Simulation summary

Compound	Symmetry	System	Functional	Largest long-lived local moment along one axis in paramagnetic DMFT [Bohr magnetons]	Largest unscreened (instantaneous) local moment along one axis within DMFT [Bohr magnetons]
Ca<sub>2</sub>MgMn<sub>2</sub>As<sub>2</sub>O<sub>2</sub>	I4/mmm, tetragonal	double counting: following, kelvin: 600	r²SCAN+DMFT at 600 K, paramagnetic	4.46	4.52